First-principles data

At the r2SCAN+rVV10 level, WC-type MoP(10-10)/TiSi2(010) [Cmcm] shows a W_sep of 3.14 J m⁻², a shortest nearest-neighbor distance across the interface of 2.33 Å and a contact potential of 1.60 eV.
At the r2SCAN+rVV10 level, ilmenite-type CaSnO3(01-12)/cubic CrN(100) shows a W_sep of 1.82 J m⁻², a shortest nearest-neighbor distance across the interface of 1.99 Å and an interfacial dipole shift of -0.724 eV.
According to r2SCAN+rVV10, P-6m2 WC(11-20) on R-3m CdCl2(0001) has a shortest nearest-neighbor distance across the interface of 2.57 Å and an interfacial dipole shift of 0.379 eV.
According to r2SCAN, Hf3Rh2In3 [P-62m] has an exothermicity of the reaction with Mg(s) of 0.05 eV per Mg atom and a mass of Mg taken up in step 1 relative to initial sample mass of 7.8 %.
According to HSE06 with spin–orbit coupling, the interface of In0.25Ga0.75As0.1875Sb0.8125 with Al0.25Ga0.75Sb, (001) orientation, at the in-plane lattice constant of GaSb has a CBO (Al0.25Ga0.75Sb − In0.25Ga0.75As0.1875Sb0.8125) of 0.479 eV, a VBO (In0.25Ga0.75As0.1875Sb0.8125 − Al0.25Ga0.75Sb) of 0.0656 eV, a calculated bandgap of In0.25Ga0.75As0.1875Sb0.8125 of 0.335 eV and a calculated bandgap of Al0.25Ga0.75Sb of 0.880 eV.
At the r2SCAN+rVV10 with HSE06 band edges level, a GaGeTe/InSe van der Waals heterostructure shows a CBO (GaGeTe − InSe) of 0.256 eV.
At the r2SCAN level, Zn2SiO4 [I-42d] shows a ΔHf of -2.2 eV atom⁻¹. Experimentally, Zn2SiO4 (R-3) has a formation enthalpy of -1636.7 kJ/mol (298 K).
According to r2SCAN+rVV10, orthorhombic Zn2SnO4(010) [spinel (110)]/monoclinic As2Se3(010) has a W_sep of 0.672 J m⁻², a shortest nearest-neighbor distance across the interface of 1.83 Å and an interfacial dipole shift of -0.206 eV.